Computed values

Calculations on Mg solute in Ta2N (space group P-31m, trigonal) (rich limits set by the pure elements or spontaneous vacancies, ignoring other compounds) with DFT (r2SCAN) (remark: not checked against measurements) yield a Ta-rich equilibrium activation enthalpy of interstitial diffusion, with its most stable site as the zero of energy of 8.33 eV and a N-rich equilibrium activation enthalpy of interstitial diffusion, with its most stable site as the zero of energy of 9.88 eV. Calculations on Os solute in MoSi2 (space group I4/mmm, tetragonal) (rich limits set by the pure elements or spontaneous vacancies, ignoring other compounds) with DFT (r2SCAN) (remark: not checked against measurements; may not be converged with the cell's size; this route is in doubt) yield a Mo-rich equilibrium activation enthalpy of interstitial diffusion, with its most stable site as the zero of energy of 7.79 eV and a Si-rich equilibrium activation enthalpy of interstitial diffusion, with its most stable site as the zero of energy of 9.20 eV. Calculations on Zn solute in Ta (space group Im-3m, cubic) with DFT (r2SCAN) (remark: this method missed its lab check) yield an equilibrium interstitial diffusion activation energy Q, measured from its lowest-energy site of 3.63 eV. Calculations on Ga solute in TaN (space group P-6m2, hexagonal) (rich limits set by the pure elements or spontaneous vacancies, ignoring other compounds) with DFT (r2SCAN) (remark: not checked against measurements) yield a Ta-rich equilibrium activation enthalpy of interstitial diffusion, with its most stable site as the zero of energy of 9.22 eV and a N-rich equilibrium activation enthalpy of interstitial diffusion, with its most stable site as the zero of energy of 11.87 eV. Calculations on Rh solute in HfB2 (space group P6/mmm, hexagonal) (rich limits set by the pure elements or spontaneous vacancies, ignoring other compounds) with optB86b-vdW on r2SCAN geometries (remark: not checked against measurements; may not be converged with the cell's size; this route is in doubt) yield a Hf-rich equilibrium activation enthalpy of interstitial diffusion, with its most stable site as the zero of energy of 8.16 eV and a B-rich equilibrium activation enthalpy of interstitial diffusion, with its most stable site as the zero of energy of 9.43 eV. With optB86b-vdW on r2SCAN geometries, we obtain for dissolved Ru in Mo3Si (space group Pm-3n) (rich limits set by the pure elements or spontaneous vacancies, ignoring other compounds) (remark: not checked against measurements) a Mo-rich equilibrium activation enthalpy of interstitial diffusion, with its most stable site as the zero of energy of 6.74 eV and a Si-rich equilibrium activation enthalpy of interstitial diffusion, with its most stable site as the zero of energy of 7.09 eV. Calculations on dissolved Si in MoC (space group P-6m2) (rich limits set by the pure elements or spontaneous vacancies, ignoring other compounds) with PBEsol on r2SCAN geometries (remark: not checked against measurements) yield a Mo-rich equilibrium activation enthalpy of interstitial diffusion, with its most stable site as the zero of energy of 3.91 eV and a C-rich equilibrium activation enthalpy of interstitial diffusion, with its most stable site as the zero of energy of 3.46 eV. With RPBE on r2SCAN geometries, we obtain for Mg solute in TiSi2 (space group Cmcm, orthorhombic) (rich limits set by the pure elements or spontaneous vacancies, ignoring other compounds) (remark: not checked against measurements) a Ti-rich equilibrium activation enthalpy of interstitial diffusion, with its most stable site as the zero of energy of 5.76 eV and a Si-rich equilibrium activation enthalpy of interstitial diffusion, with its most stable site as the zero of energy of 5.07 eV. With optB86b-vdW on r2SCAN geometries, we obtain for Cd solute in Ta2C (space group P-3m1, trigonal) (rich limits set by the pure elements or spontaneous vacancies, ignoring other compounds) (remark: not checked against measurements) a Ta-rich equilibrium activation enthalpy of interstitial diffusion, with its most stable site as the zero of energy of 7.87 eV and a C-rich equilibrium activation enthalpy of interstitial diffusion, with its most stable site as the zero of energy of 8.87 eV. With PBEsol on r2SCAN geometries, we obtain for dissolved Cd in IrSi (space group Pnma) (rich limits set by the pure elements or spontaneous vacancies, ignoring other compounds) (remark: not checked against measurements) an Ir-rich equilibrium activation enthalpy of interstitial diffusion, with its most stable site as the zero of energy of 3.74 eV and a Si-rich equilibrium activation enthalpy of interstitial diffusion, with its most stable site as the zero of energy of 4.78 eV. Calculations on Os solute in Nb2N (space group P-31m, trigonal) (rich limits set by the pure elements or spontaneous vacancies, ignoring other compounds) with RPBE on r2SCAN geometries (remark: not checked against measurements) yield a Nb-rich equilibrium activation enthalpy of interstitial diffusion, with its most stable site as the zero of energy of 4.65 eV and a N-rich equilibrium activation enthalpy of interstitial diffusion, with its most stable site as the zero of energy of 5.87 eV. With RPBE on r2SCAN geometries, we obtain for Os solute in Ni3Si (space group Pm-3m, cubic) (rich limits set by the pure elements or spontaneous vacancies, ignoring other compounds) (remark: not checked against measurements; this route is in doubt) a Ni-rich equilibrium activation enthalpy of interstitial diffusion, with its most stable site as the zero of energy of 4.06 eV and a Si-rich equilibrium activation enthalpy of interstitial diffusion, with its most stable site as the zero of energy of 4.63 eV. Calculations on Mg solute in V2N (space group P-31m, trigonal) (rich limits set by the pure elements or spontaneous vacancies, ignoring other compounds) with PBEsol on r2SCAN geometries (remark: not checked against measurements) yield a V-rich equilibrium activation enthalpy of interstitial diffusion, with its most stable site as the zero of energy of 5.91 eV and a N-rich equilibrium activation enthalpy of interstitial diffusion, with its most stable site as the zero of energy of 7.60 eV. Calculations on Na solute in VN (space group P-6m2, hexagonal) (rich limits set by the pure elements or spontaneous vacancies, ignoring other compounds) with optB86b-vdW on r2SCAN geometries (remark: not checked against measurements; a structure wasn't relaxed in its final electronic state; this route is in doubt) yield a V-rich equilibrium activation enthalpy of interstitial diffusion, with its most stable site as the zero of energy of 6.57 eV and a N-rich equilibrium activation enthalpy of interstitial diffusion, with its most stable site as the zero of energy of 9.30 eV. With RPBE on r2SCAN geometries, we obtain for Au solute in RhSi (space group Pnma, orthorhombic) (rich limits set by the pure elements or spontaneous vacancies, ignoring other compounds) (remark: not checked against measurements) a Rh-rich equilibrium activation enthalpy of interstitial diffusion, with its most stable site as the zero of energy of 2.88 eV and a Si-rich equilibrium activation enthalpy of interstitial diffusion, with its most stable site as the zero of energy of 4.32 eV. With RPBE on r2SCAN geometries, we obtain for Ta solute in NbSi2 (space group P6_222, hexagonal) (rich limits set by the pure elements or spontaneous vacancies, ignoring other compounds) (remark: not checked against measurements) a Nb-rich equilibrium activation enthalpy of interstitial diffusion, with its most stable site as the zero of energy of 5.21 eV and a Si-rich equilibrium activation enthalpy of interstitial diffusion, with its most stable site as the zero of energy of 6.79 eV. With RPBE on r2SCAN geometries, we obtain for Cd solute in Ti2N (space group P4_2/mnm, tetragonal) (rich limits set by the pure elements or spontaneous vacancies, ignoring other compounds) (remark: not checked against measurements) a Ti-rich equilibrium activation enthalpy of interstitial diffusion, with its most stable site as the zero of energy of 2.57 eV and a N-rich equilibrium activation enthalpy of interstitial diffusion, with its most stable site as the zero of energy of 4.35 eV. With RPBE on r2SCAN geometries, we obtain for Zn solute in MoP (space group P-6m2, hexagonal) (rich limits set by the pure elements or spontaneous vacancies, ignoring other compounds) (remark: not checked against measurements) a Mo-rich equilibrium activation enthalpy of interstitial diffusion, with its most stable site as the zero of energy of 5.22 eV and a P-rich equilibrium activation enthalpy of interstitial diffusion, with its most stable site as the zero of energy of 4.57 eV. Calculations on dissolved In in CoSi2 (space group Fm-3m) (rich limits set by the pure elements or spontaneous vacancies, ignoring other compounds) with optB86b-vdW on r2SCAN geometries (remark: not checked against measurements) yield a Co-rich equilibrium activation enthalpy of interstitial diffusion, with its most stable site as the zero of energy of 4.35 eV and a Si-rich equilibrium activation enthalpy of interstitial diffusion, with its most stable site as the zero of energy of 3.68 eV.